DD-RSH-CAM gives Ru on Zr's site in Pb2ZrTiO6 [R3m] (remark: less sure for a partly filled d or f shell; a charge may not be stable; the carriers may be the host's own) an ε(2−/4−) − Ev of 4.40 eV and an Ec − ε(2−/4−) of 0.01 eV. r2SCAN+rVV10 + spin-orbit coupling gives Si_Sn in free-standing monolayer SnO (remark: the same atoms are lower as another defect; an unsure charge correction; such values missed their lab check) an ε(−/2−) − Ev of 3.53 eV, an Ec − ε(−/2−) of -0.12 eV and a vacuum-aligned ε(-1/-2) of -2.33 eV.